Simulation summary

| Formula | Symmetry | Case | Method | Result |
|---|---|---|---|---|
| CoNiW2P4 | P-3m1 | - | r2SCAN meta-GGA | lattice constant a 3.310 angstrom; lattice parameter c 11.15 angstrom |
| PdAu | R-3m | mercury at the gold position (HgAu), substitution level 1/16 | r2SCAN meta-GGA | lattice constant a 2.868 angstrom; lattice parameter c 13.75 angstrom; mean distance between the dopant and its 12 nearest neighbours 2.862 angstrom; change in cell volume per atom 0.521 % |